| Formula | Space group | Case | Theory | Remark | VBM depth below vacuum [eV] |
|---|---|---|---|---|---|
| PbSnSSe | R3m | (11-20) surface, 6.3 Å film | hybrid DFT (HSE06) | - | 4.43 |
| (11-20)-oriented trigonal ScGaAlN3 surface | P3m1 | thickness t = 9.7 Å | HSE03 | - | 5.04 |
| (010)-oriented monoclinic ordered Ge0.5Si0.5O2 surface | P21/c | thickness t = 8.7 Å | DFT (r2SCAN) | - | 8.88 |
| hexagonal WSTe | P63mc | two-dimensional crystal, 1L | PBE+D3(BJ) | doubtful | 4.36 |
| (11-20)-oriented rhombohedral ordered GaP0.4As0.6 surface | R3m | thickness t = 8.0 Å | DFT (PBE) | - | 5.12 |
| TaIrTe4 | - | Nb substituting for Ta in a sheet, 16.7% Nb | DFT (r2SCAN) | - | 4.57 |
| (110)-oriented tetragonal SiS2 surface | - | thickness t = 9.5 Å | hybrid DFT (HSE06) | - | 7.50 |
| (11-20)-oriented trigonal ordered Cd0.5Zn0.5Se surface | P3m1 | thickness t = 8.2 Å | r²SCAN+D3(BJ)-ATM | - | 6.10 |
| (010)-oriented marcasite-type OsP2 surface | - | thickness t = 5.9 Å | LAK | - | 5.33 |
| wurtzite SiGe | P63mc | (11-20) surface, 9.8 Å film, hydrogen-capped | DFT (PBEsol) | - | 4.58 |
| MoSeTe | R3m | sheet, 2 layers | PBE+D3(BJ) | doubtful | 4.12 |
| HfPtGe2 | Pmn21 | (100) surface, 3.8 Å film | DFT (PBE) | - | 4.22 |
| MgO | - | (001) thin film, ca. 8 Å thick | PBE+D3(BJ) | - | 5.29 |
| WSSe | P-3m1 | sheet, 3 layers | PBE+D3(BJ) | doubtful | 4.46 |
| (11-20)-oriented trigonal ordered Mg0.25Zn0.75O surface | P3m1 | thickness t = 8.1 Å | HSE03 | - | 6.82 |
| (100)-oriented tetragonal LaOCl surface | P4/nmm | thickness t = 4.1 Å | DFT (PBE) | - | 6.94 |